Simulation summary

compound & symmetry & system & theory & result \\
\hline
triclinic Ca2Ti5O9 & P-1 & - & r²SCAN+U & maximum local moment m_max 1.08 μ_B; spontaneous magnetization 0.00 T; energy by which FM order is favored over the best competing order -122 meV per magnetic atom \\
monoclinic Ba8GeMo7O32 & P2 & - & r²SCAN+U & formation enthalpy -2.55 eV atom⁻¹ \\
trigonal BeWO4 (beryllium tungstate) & P3121 & - & r²SCAN+U & net magnetic moment μ 0.00 Bohr magnetons per atom \\
orthorhombic W3NiB3 (131) & Cmcm & no spin & r2SCAN & specific surface energy 3.28 J m⁻² \\
KTi5Se8 & C2/m & (20-1) surface, slab: large & RPBE & E_ad of H using RPBE 0.57 eV; E_ad of S using RPBE -0.34 eV; difference in energy of adsorption (H minus S) at the GGA-RPBE level 0.91 eV \\
Ti4C3N & R-3m & - & r2SCAN & formation enthalpy -1.25 eV atom⁻¹ \\
orthorhombic NiPt2O6 & Pnnm & no spin & r2SCAN & calculated density 10.01 g/cc; cohesive energy E_c 4.36 eV atom⁻¹; electronic DOS g(E_F) 0.234 per eV per atom \\
Y3Cu3Sb4 & I-43d & - & r²SCAN+rVV10 & formation enthalpy -0.85 eV atom⁻¹ \\